| compound | space group | case | measured | theory | remark | γ_surf [J/m²] |
|---|---|---|---|---|---|---|
| InAlAsSb | R3m | (11-20) surface, 4.4 Å film | - | PET-OMat-S (machine-learned potential) | - | 0.3 |
| ordered Ge₀.₅Si₀.₅O₂ | C222₁ | (110) surface, 10.2 Å film | - | PBE+D3 | doubtful: it includes the strain energy of another functional's geometry | 1.0 |
| In₂Ga₂P₃Bi | Cm | (010) surface, 10.2 Å film | - | r²SCAN | doubtful: it includes the strain energy of another functional's geometry | 0.5 |
| FeB-type titanium monosilicide | - | (100) surface, 9.7 Å film | - | GGA-PBE | doubtful: it includes the strain energy of another functional's geometry | 2.4 |
| NbMo | Cmmm | (010) surface, 9.2 Å film | - | AM05 | doubtful: it includes the strain energy of another functional's geometry | 2.8 |
| TaWMo | Fmm2 | (010) surface, 11.3 Å film | - | GGA-PBE | doubtful: it includes the strain energy of another functional's geometry | 2.8 |
| wurtzite cadmium sulfide | - | (112̄0) surface, 10.5 Å film | - | RPBE | doubtful: it includes the strain energy of another functional's geometry | 0.2 |
| TaNb3 | Fm-3m | (110) surface, 4.6 Å film | - | MACE-MPA-0 (machine-learned potential) | - | 2.1 |
| alpha-cristobalite silica | P4₁2₁2 | (001) surface, 7.1 Å film | SiO2 (amorphous): mean surface energy = 0.26 J/m² (296 K, total surface energy (enthalpy), heat of solution) | GGA-PBE | - | 1.9 |
| ordered Mg₀.₅Zn₀.₅O | P3m1 | (112̄0) surface, 8.2 Å film | - | r²SCAN | doubtful: it includes the strain energy of another functional's geometry | 1.4 |
| Zn₃STe₂ | I4̄m2 | (100) surface, 4.2 Å film | - | GGA-PBE | - | 0.2 |
| L10 MnGa | P4/mmm | (110) surface, 15.1 Å film | - | GGA-PBEsol | - | 1.7 |
| Ti2HgSn | Pmmm | (110) surface, 7.3 Å film | - | PET-OMat-S (machine-learned potential) | - | 0.9 |
| RuIrSi₄ | R3̄m | (112̄0) surface, 5.7 Å film | - | PET-OMat-S (machine-learned potential) | - | 1.3 |
| RuAl2 | I4/mmm | (100) surface, 9.4 Å film | - | PET-OMAD-S (machine-learned potential) | - | 2.5 |
| zinc-blende GaP | F-43m | (110) surface, 7.8 Å film | surface energy = 1.5 J/m² (single crystal, (110) face, indentation bend fracture) | GGA-PBE | - | 0.7 |